Simulation summary

The (101) surface of ZnSe in P42/mnm (10.4 Å film) was studied in r²SCAN, where its IP equals 6.0 eV. Experiment gives ZnSe (phase not stated) an ionisation energy of 6.82 eV (photothreshold).

orthorhombic Rh5Ge3(100) surface in Pbam, no. 55 (film thickness 10.8 Å) was studied in SevenNet-0 (machine-learned potential), where its surface energy σ equals 1.4 J m-2.

Within HSE06, a neutral Al-on-Ga antisite (site 2 of 6) in trigonal AlGa3N3P in P3m1, no. 156 (simulation box of 48 atoms) is found to have a near-Fermi-level density of states (DOS, window half-width ≈ 0.4 eV) of 0.030 states/eV per atom.

monoclinic ordered Bi3Te3.5S0.5 in Cm, no. 8 was studied in N12, where its near-Fermi-level density of states (DOS, window half-width ≈ 0.4 eV) equals 0.431 states/eV per atom.

Within TASK, Pb substituting for Sc in a sheet of Sc2Se3 (1 in 14) (remark: doubtful) is found to have a conduction band minimum below the vacuum level of 6.2 eV.

Within vdW-DF2, cubic IrLaGe in P2_13, no. 198 (remark: doubtful: it includes the strain energy of another functional's geometry) is found to have an E_form of -0.7 eV per atom.

Within HSE06, monoclinic CrMoP4 in Cm, no. 8 is found to have a calculated band gap of 0.0 eV.

Within PBEsol, the (110) surface of Y3Zn2Ga in P4/mmm (5.0 Å film) is found to have a near-Fermi-level density of states (DOS, window half-width ≈ 0.2 eV) of 1.402 states/eV per atom.

Within optPBE-vdW, a neutral Au-on-In antisite in tetragonal InZn2Au2 in P4/mbm, no. 127 (pure-element reservoirs, 30-atom supercell) (remark: doubtful: it includes the strain energy of another functional's geometry) is found to have an E_f of -0.3 eV.

SrIr4Ga2Ge4 in I-42m was studied in HSE06, where its calculated minimum vertical band gap equals 0.744 eV.

Within MS0, tetragonal Pd3CrTi4 in P4/mmm, no. 123 is found to have a near-Fermi-level density of states (DOS, window half-width ≈ 0.4 eV) of 1.067 states/eV per atom.

Cs substituting for Ba (14-fold site) in Ba5Bi3 in P63/mcm (1 in 20) was studied in optB88-vdW, where its near-Fermi-level density of states (DOS, window half-width ≈ 0.4 eV) equals 0.437 states/eV per atom.

Within PBEsol, Nb incorporated on the Sc sublattice in hexagonal delafossite CuScO2 (substitution level 1/8) is found to have a net spin magnetic moment per cell of 2 μ_B and a maximum local spin moment of 0.888 μ_B.

trigonal Ir2CaO6(11-20) surface in P-31m, no. 162 (film thickness 10.5 Å) was studied in r²SCAN, where its maximum local spin moment equals 0.758 μ_B.

Ru incorporated on the Rh sublattice in hexagonal In3Rh2Sc3 in P-62m, no. 189 (substitution level 1/6) was studied in r²SCAN, where its a-axis length equals 7.460 Å, its unit-cell parameter c equals 3.269 Å, its average of the 11 shortest interatomic distances from the doping site equals 2.887 Å and its relative change in volume per atom equals -0.006 %.

orthorhombic WHfMn2O8(010) surface in Cmmm, no. 65 (film thickness 7.0 Å) was studied in HSE06 (remark: not the ground state), where its conduction band minimum below the vacuum level equals 4.9 eV.

Sn incorporated on the In sublattice (12-fold site) in tetragonal In5IrCe in P4/mmm, no. 123 (substitution level 1/20) was studied in PBEsol, where its a-axis length equals 4.646 Å, its unit-cell parameter c equals 7.425 Å, its average of the 12 shortest interatomic distances from the doping site equals 3.256 Å and its relative change in volume per atom equals 0.129 %.

tetragonal SnZn4Au3Ba2 in P-4m2, no. 115 was studied in PBEsol (remark: doubtful: it relaxed to a cell whose proportions differ from the given one's by over 8%), where its near-Fermi-level density of states (DOS, window half-width ≈ 0.4 eV) equals 0.499 states/eV per atom.

Within HSE06, As substituting for Nb in Cu3Nb2O8 in P-1 (1 in 4) (remark: not the ground state) is found to have a net spin magnetic moment per cell of 6 μ_B and a maximum local spin moment of 0.760 μ_B.

Within r²SCAN, a neutral Si monovacancy in cubic inverse perovskite Ca3SiO (simulation box of 40 atoms) (remark: doubtful: the moment doesn't fit the electron count, so bands are partly filled on this k-mesh) is found to have a net spin magnetic moment per cell of 1.844 μ_B and a maximum local spin moment of 0.033 μ_B.

A thin (010)-oriented layer of BiSb3Te6 (thickness ≈ 8 Å, indices referred to the ordered cell, S substituted for the outermost Te) was studied in r²SCAN, where its conduction band minimum below the vacuum level equals 4.3 eV.

Within HSEsol, the (10-10) surface of Ca4RhAg3 in R-3m (5.8 Å film) (remark: doubtful: it includes the strain energy of another functional's geometry) is found to have a surface energy σ of 0.7 J m-2.

tetragonal Ag5HfMg4(101) surface in P4/mmm, no. 123 (film thickness 12.5 Å) was studied in mBEEF, where its near-Fermi-level density of states (DOS, window half-width ≈ 0.2 eV) equals 0.476 states/eV per atom.

tetragonal MoGaO4F in P4/nmm, no. 129 was studied in PBEsol, where its harmonic average of the effective mass of holes over crystal directions equals 2.340 m_0, its GH equals 47.24 GPa, its VRH Young's modulus equals 122.8 GPa, its C11 equals 220.6 GPa and its C12 equals 77.22 GPa.